When an In atom (with a share of the trapped electrons; neighbours O at 2.15, 2.20, 2.22, 2.32 and 2.48 Å; nearest metal In at 2.82 Å; 3.98 Å from the defect) at interstitial H (charge -1; as a hydroxyl; nearest metals In at 2.5 Å, In at 2.6 Å, In at 2.7 Å, In at 2.8 Å and In at 2.9 Å) in a-In2O3 is calculated with DFT-r2SCAN (remark: not checked against measurements; a learned potential made the glass; it may ionize in a larger cell; metals trap two of the electrons, and in HSE06 such forms are almost never as stable as charge +1; includes a lasting rearrangement of the glass; without the cell's charged background, about 0.2 eV higher per unit of positive charge; with the core hole its sign may differ), the initial-state In 1s binding-energy shift (relative to its element's mean in the defect-free film) is 0.51 eV and the initial-state In 1s binding-energy shift (relative to the same atom without the defect) is 0.37 eV.
When an In atom (neighbours O at 2.08, 2.09, 2.12, 2.17 and 2.19 Å; nearest metal Zn at 3.26 Å; 2.47 Å from the defect) at an O vacancy (charge +2; the missing O was bonded to 3 In; nearest metals In at 2.5 Å, In at 2.6 Å, In at 2.6 Å, In at 3.4 Å and In at 3.4 Å) in a-InZnO (In:Zn = 5:1) is calculated with DFT-r2SCAN (remark: not checked against measurements; a learned potential made the glass; without the cell's charged background, about 0.2 eV higher per unit of positive charge; with the core hole its sign may differ), the initial-state In 1s binding-energy shift (relative to its element's mean in the defect-free film) is 0.25 eV and the initial-state In 1s binding-energy shift (relative to the same atom without the defect) is 0.52 eV.
We ran DFT-r2SCAN on an In atom (bonded to 6 O; 3.86 Å from the defect) at interstitial H (charge -1; as a hydroxyl; nearest metals In at 2.4 Å, In at 2.5 Å, In at 2.6 Å, Zn at 2.6 Å and In at 2.9 Å) in amorphous In-Zn oxide (In:Zn = 2:1) (remark: not checked against measurements; a learned potential made the glass; the structure isn't a minimum in HSE06; it may ionize in a larger cell; metals trap two of the electrons, and in HSE06 such forms are almost never as stable as charge +1; includes a lasting rearrangement of the glass; without the cell's charged background, about 0.2 eV higher per unit of positive charge; with the core hole its sign may differ) and found that its initial-state In 1s binding-energy shift (relative to its element's mean in the defect-free film) is 0.24 eV and its initial-state In 1s binding-energy shift (relative to the same atom without the defect) is -0.12 eV.
When an In atom (bonded to 5 O; 3.18 Å from the defect) at interstitial H (charge -1; as a hydroxyl; nearest metals In at 2.5 Å, In at 2.7 Å, In at 2.8 Å, Ga at 2.8 Å and Ga at 2.9 Å) in amorphous In-Ga-Zn-O (In:Ga:Zn = 10:1:1) is calculated with DFT-r2SCAN (remark: not checked against measurements; a learned potential made the glass; it may ionize in a larger cell; metals trap two of the electrons, and in HSE06 such forms are almost never as stable as charge +1; without the cell's charged background, about 0.2 eV higher per unit of positive charge; with the core hole its sign may differ), the initial-state In 1s binding-energy shift (relative to its element's mean in the defect-free film) is 0.40 eV and the initial-state In 1s binding-energy shift (relative to the same atom without the defect) is -0.16 eV.
We ran DFT-r2SCAN on an In atom (bonded to 5 O; 2.70 Å from the defect) at interstitial H (charge +1; as a hydroxyl; nearest metals Zn at 2.5 Å, Ga at 2.6 Å, In at 2.6 Å, In at 2.7 Å and In at 2.7 Å) in amorphous In-Ga-Zn oxide (In:Ga:Zn = 2:3:1) (remark: not checked against measurements; a learned potential made the glass; without the cell's charged background, about 0.2 eV higher per unit of positive charge; with the core hole its sign may differ) and found that its initial-state In 1s binding-energy shift (relative to its element's mean in the defect-free film) is 0.02 eV and its initial-state In 1s binding-energy shift (relative to the same atom without the defect) is 0.38 eV.
We ran DFT-r2SCAN on an In atom (bonded to 5 O; 3.97 Å from the defect) at an O vacancy (charge +2; the missing O was bonded to 4 Zn; nearest metals Zn at 1.5 Å, Zn at 1.9 Å, Zn at 2.8 Å, Zn at 2.9 Å and Zn at 3.0 Å) in a-InZnO (In:Zn = 1:3) (remark: not checked against measurements; a learned potential made the glass; includes a lasting rearrangement of the glass; without the cell's charged background, about 0.2 eV higher per unit of positive charge; with the core hole its sign may differ) and found that its initial-state In 1s binding-energy shift (relative to its element's mean in the defect-free film) is -0.04 eV and its initial-state In 1s binding-energy shift (relative to the same atom without the defect) is -0.02 eV.
When an In atom (neighbours O at 2.11, 2.12, 2.14, 2.18 and 2.24 Å; nearest metal Zn at 3.13 Å; 2.67 Å from the defect) at interstitial H (charge +1; as a hydroxyl; nearest metals Zn at 2.4 Å, Zn at 2.4 Å, Zn at 2.4 Å, Zn at 2.6 Å and In at 2.7 Å) in amorphous In-Ga-Zn oxide (In:Ga:Zn = 1:1:4) is calculated with DFT-r2SCAN (remark: not checked against measurements; a learned potential made the glass; includes a lasting rearrangement of the glass; without the cell's charged background, about 0.2 eV higher per unit of positive charge; with the core hole its sign may differ), the initial-state In 1s binding-energy shift (relative to its element's mean in the defect-free film) is 0.26 eV and the initial-state In 1s binding-energy shift (relative to the same atom without the defect) is 0.18 eV.
When an In atom (bonded to 4 O; 3.69 Å from the defect) at an O vacancy holding one H (charge +1; as H on metal; the missing O was bonded to 2 In and 2 Zn; nearest metals Zn at 1.9 Å, In at 2.2 Å, In at 2.4 Å, Zn at 2.7 Å and Zn at 3.6 Å) in a-InZnO (In:Zn = 1:5) is calculated with DFT-r2SCAN (remark: not checked against measurements; a learned potential made the glass; without the cell's charged background, about 0.2 eV higher per unit of positive charge; with the core hole its sign may differ), the initial-state In 1s binding-energy shift (relative to its element's mean in the defect-free film) is 0.53 eV and the initial-state In 1s binding-energy shift (relative to the same atom without the defect) is 0.03 eV.
We ran DFT-r2SCAN on an In atom (bonded to 6 O; 3.71 Å from the defect) (the higher in shift of 2 such) at an O vacancy holding one H (charge -1; as H on metal; the missing O was bonded to 2 In, 1 Ga and 1 Zn; nearest metals Zn at 2.0 Å, Ga at 2.1 Å, In at 2.3 Å, In at 2.5 Å and In at 3.2 Å) in amorphous In-Ga-Zn-O (In:Ga:Zn = 3:1:1) (remark: not checked against measurements; a learned potential made the glass; it may ionize in a larger cell; metals trap two of the electrons, and in HSE06 such forms are almost never as stable as charge +1; without the cell's charged background, about 0.2 eV higher per unit of positive charge; with the core hole its sign may differ) and found that its initial-state In 1s binding-energy shift (relative to its element's mean in the defect-free film) is -0.06 eV and its initial-state In 1s binding-energy shift (relative to the same atom without the defect) is 0.13 eV.
We ran DFT-r2SCAN on an In atom (bonded to 5 O; to 6 O without the defect; 2.39 Å from the defect) at an O vacancy (charge +2; the missing O was bonded to 1 In and 2 Ga; nearest metals Ga at 1.8 Å, In at 2.4 Å, Ga at 2.7 Å, Ga at 3.2 Å and In at 3.6 Å) in amorphous In-Ga-Zn-O (In:Ga:Zn = 1:1:2) (remark: not checked against measurements; a learned potential made the glass; without the cell's charged background, about 0.2 eV higher per unit of positive charge; with the core hole its sign may differ) and found that its initial-state In 1s binding-energy shift (relative to its element's mean in the defect-free film) is 0.04 eV and its initial-state In 1s binding-energy shift (relative to the same atom without the defect) is 0.36 eV.
When an In atom (bonded to 6 O; 3.02 Å from the defect) at an O vacancy holding one H (charge -1; as H on metal; the missing O was bonded to 3 In and 1 Ga; nearest metals Ga at 1.5 Å, In at 2.4 Å, In at 2.4 Å, In at 2.5 Å and Ga at 3.6 Å) in a-InGaO (In:Ga = 1:1) is calculated with DFT-r2SCAN (remark: not checked against measurements; a learned potential made the glass; it may ionize in a larger cell; metals trap two of the electrons, and in HSE06 such forms are almost never as stable as charge +1; without the cell's charged background, about 0.2 eV higher per unit of positive charge; with the core hole its sign may differ), the initial-state In 1s binding-energy shift (relative to its element's mean in the defect-free film) is -0.12 eV and the initial-state In 1s binding-energy shift (relative to the same atom without the defect) is 0.06 eV.
When an In atom (bonded to 5 O; 3.12 Å from the defect) at an O vacancy holding two H (charge 0; as two H on metals; the missing O was bonded to 4 In; nearest metals In at 2.2 Å, In at 2.2 Å, In at 2.3 Å, In at 2.4 Å and Ga at 3.7 Å) in a-InGaO (In:Ga = 2:1) is calculated with DFT-r2SCAN (remark: not checked against measurements; a learned potential made the glass; with the core hole its sign may differ), the initial-state In 1s binding-energy shift (relative to its element's mean in the defect-free film) is -0.29 eV and the initial-state In 1s binding-energy shift (relative to the same atom without the defect) is 0.08 eV.
When an In atom (bonded to 6 O; to 5 O without the defect; 3.41 Å from the defect) at an O vacancy with one H 2.6 Å away (charge -1; as H on metal; the missing O was bonded to 2 In and 2 Zn; the metals nearest to the vacant site are In at 1.6 Å, In at 2.0 Å, Zn at 2.2 Å, Zn at 2.3 Å and Ga at 3.4 Å) in reduced-density amorphous InGaZnO4 (ρ = 5.24 g cm⁻³) is calculated with DFT-r2SCAN (remark: not checked against measurements; a learned potential made the glass; metals trap two of the electrons, and in HSE06 such forms are almost never as stable as charge +1; without the cell's charged background, about 0.2 eV higher per unit of positive charge; with the core hole its sign may differ), the initial-state In 1s binding-energy shift (relative to its element's mean in the defect-free film) is -0.12 eV and the initial-state In 1s binding-energy shift (relative to the same atom without the defect) is -0.01 eV.
We ran DFT-r2SCAN on an In atom (bonded to 5 O; 3.44 Å from the defect) at an O vacancy (charge +2; the missing O was bonded to 3 In; nearest metals In at 2.5 Å, In at 2.6 Å, In at 2.9 Å, Ga at 3.1 Å and In at 3.2 Å) in a-InGaO (In:Ga = 3:1) (remark: not checked against measurements; a learned potential made the glass; includes a lasting rearrangement of the glass; without the cell's charged background, about 0.2 eV higher per unit of positive charge; with the core hole its sign may differ) and found that its initial-state In 1s binding-energy shift (relative to its element's mean in the defect-free film) is 0.67 eV and its initial-state In 1s binding-energy shift (relative to the same atom without the defect) is -0.02 eV.
We ran DFT-r2SCAN on an In atom (bonded to 4 O; to 6 O without the defect; 3.82 Å from the defect) at an O vacancy holding one H (charge -1; as H on metal; the missing O was bonded to 1 In and 2 Ga; nearest metals Ga at 1.9 Å, Ga at 1.9 Å, Zn at 3.0 Å, Ga at 3.1 Å and Ga at 3.2 Å) in amorphous In-Ga-Zn-O (In:Ga:Zn = 1:2:1) (remark: not checked against measurements; a learned potential made the glass; it may ionize in a larger cell; metals trap two of the electrons, and in HSE06 such forms are almost never as stable as charge +1; includes a lasting rearrangement of the glass; without the cell's charged background, about 0.2 eV higher per unit of positive charge; with the core hole its sign may differ) and found that its initial-state In 1s binding-energy shift (relative to its element's mean in the defect-free film) is 0.08 eV and its initial-state In 1s binding-energy shift (relative to the same atom without the defect) is 0.40 eV.
We ran DFT-r2SCAN on an In atom (bonded to 5 O; 2.73 Å from the defect) at interstitial H (charge +1; as a hydroxyl; nearest metals Zn at 2.5 Å, Ga at 2.5 Å, Zn at 2.5 Å, In at 2.7 Å and In at 2.7 Å) in amorphous In-Ga-Zn-O (In:Ga:Zn = 2:1:2) (remark: not checked against measurements; a learned potential made the glass; includes a lasting rearrangement of the glass; without the cell's charged background, about 0.2 eV higher per unit of positive charge; with the core hole its sign may differ) and found that its initial-state In 1s binding-energy shift (relative to its element's mean in the defect-free film) is -0.08 eV and its initial-state In 1s binding-energy shift (relative to the same atom without the defect) is 0.07 eV.
We ran DFT-r2SCAN on an In atom (bonded to 5 O; 2.64 Å from the defect) at an O vacancy holding two H (charge +2; as one H on metal and a hydroxyl; the missing O was bonded to 2 In and 2 Zn; nearest metals Zn at 1.9 Å, In at 2.4 Å, Zn at 2.7 Å, In at 2.7 Å and Zn at 3.1 Å) in a-InZnO (In:Zn = 1:2) (remark: not checked against measurements; a learned potential made the glass; without the cell's charged background, about 0.2 eV higher per unit of positive charge; with the core hole its sign may differ) and found that its initial-state In 1s binding-energy shift (relative to its element's mean in the defect-free film) is 0.38 eV and its initial-state In 1s binding-energy shift (relative to the same atom without the defect) is 0.25 eV.
We ran DFT-r2SCAN on an In atom (bonded to 5 O; 2.81 Å from the defect) at interstitial H (charge -1; as a hydroxyl; nearest metals Zn at 2.3 Å, In at 2.5 Å, Zn at 2.6 Å, In at 2.8 Å and In at 2.8 Å) in amorphous In-Ga-Zn-O (In:Ga:Zn = 2:1:3) (remark: not checked against measurements; a learned potential made the glass; it may ionize in a larger cell; metals trap two of the electrons, and in HSE06 such forms are almost never as stable as charge +1; without the cell's charged background, about 0.2 eV higher per unit of positive charge; with the core hole its sign may differ) and found that its initial-state In 1s binding-energy shift (relative to its element's mean in the defect-free film) is 0.25 eV and its initial-state In 1s binding-energy shift (relative to the same atom without the defect) is 0.14 eV.
When an In atom (bonded to 6 O; 3.43 Å from the defect) at interstitial H (charge -1; as a hydroxyl; nearest metals Ga at 2.5 Å, In at 2.7 Å, Ga at 2.8 Å, Ga at 3.0 Å and In at 3.1 Å) in a-InGaO (In:Ga = 1:2) is calculated with DFT-r2SCAN (remark: not checked against measurements; a learned potential made the glass; metals trap two of the electrons, and in HSE06 such forms are almost never as stable as charge +1; without the cell's charged background, about 0.2 eV higher per unit of positive charge; with the core hole its sign may differ), the initial-state In 1s binding-energy shift (relative to its element's mean in the defect-free film) is 0.05 eV and the initial-state In 1s binding-energy shift (relative to the same atom without the defect) is -0.04 eV.
We ran DFT-r2SCAN on an In atom (bonded to 6 O; 3.48 Å from the defect) at an O vacancy holding one H (charge +1; as H on metal; the missing O was bonded to 2 In and 2 Zn; nearest metals Zn at 1.9 Å, In at 2.1 Å, Zn at 2.6 Å, In at 3.0 Å and In at 3.6 Å) in a-InZnO (In:Zn = 1:1) (remark: not checked against measurements; a learned potential made the glass; without the cell's charged background, about 0.2 eV higher per unit of positive charge; with the core hole its sign may differ) and found that its initial-state In 1s binding-energy shift (relative to its element's mean in the defect-free film) is 0.44 eV and its initial-state In 1s binding-energy shift (relative to the same atom without the defect) is -0.06 eV.
When an In atom (bonded to 7 O; 3.95 Å from the defect) at an O vacancy with one H 2.5 Å away (charge -1; as H on metal; the missing O was bonded to 3 In; the metals nearest to the vacant site are In at 1.9 Å, In at 2.2 Å, In at 2.4 Å, In at 2.5 Å and Ga at 3.6 Å) in amorphous In-Ga-Zn-O (In:Ga:Zn = 5:1:6) is calculated with DFT-r2SCAN (remark: not checked against measurements; a learned potential made the glass; it may ionize in a larger cell; metals trap two of the electrons, and in HSE06 such forms are almost never as stable as charge +1; includes a lasting rearrangement of the glass; without the cell's charged background, about 0.2 eV higher per unit of positive charge; with the core hole its sign may differ), the initial-state In 1s binding-energy shift (relative to its element's mean in the defect-free film) is 0.24 eV and the initial-state In 1s binding-energy shift (relative to the same atom without the defect) is 0.04 eV.
We ran DFT-r2SCAN on an In atom (bonded to 5 O; 2.60 Å from the defect) at interstitial H (charge -1; as H on metal; nearest metals Ga at 1.6 Å, In at 2.6 Å, Ga at 2.7 Å, Zn at 2.7 Å and Ga at 2.8 Å) in amorphous In-Ga-Zn oxide (In:Ga:Zn = 2:1:1) (remark: not checked against measurements; a learned potential made the glass; usually not the lowest form at this charge; without the cell's charged background, about 0.2 eV higher per unit of positive charge; with the core hole its sign may differ) and found that its initial-state In 1s binding-energy shift (relative to its element's mean in the defect-free film) is 0.37 eV and its initial-state In 1s binding-energy shift (relative to the same atom without the defect) is -0.02 eV.
We ran DFT-r2SCAN on an In atom (bonded to 5 O; 3.94 Å from the defect) at an O vacancy (charge +2; the missing O was bonded to 1 In and 2 Ga; nearest metals Ga at 1.7 Å, In at 2.3 Å, Ga at 2.9 Å, Ga at 3.0 Å and In at 3.5 Å) in amorphous In-Ga-Zn oxide (In:Ga:Zn = 3:2:1) (remark: not checked against measurements; a learned potential made the glass; without the cell's charged background, about 0.2 eV higher per unit of positive charge; with the core hole its sign may differ) and found that its initial-state In 1s binding-energy shift (relative to its element's mean in the defect-free film) is 0.45 eV and its initial-state In 1s binding-energy shift (relative to the same atom without the defect) is 0.12 eV.
We ran DFT-r2SCAN on an In atom (with a share of the trapped electrons; neighbours O at 2.13, 2.20, 2.20 and 2.52 Å; nearest metal In at 2.96 Å; 4.1 Å from the defect) at an O vacancy holding one H (charge -1; as H on metal; the missing O was bonded to 1 In, 1 Ga and 1 Zn; nearest metals Ga at 1.8 Å, Zn at 2.5 Å, In at 2.6 Å, Zn at 3.0 Å and In at 3.5 Å) in amorphous In-Ga-Zn-O (In:Ga:Zn = 4:2:3) (remark: not checked against measurements; a learned potential made the glass; it may ionize in a larger cell; metals trap two of the electrons, and in HSE06 such forms are almost never as stable as charge +1; without the cell's charged background, about 0.2 eV higher per unit of positive charge; with the core hole its sign may differ) and found that its initial-state In 1s binding-energy shift (relative to its element's mean in the defect-free film) is 0.12 eV and its initial-state In 1s binding-energy shift (relative to the same atom without the defect) is 0.33 eV.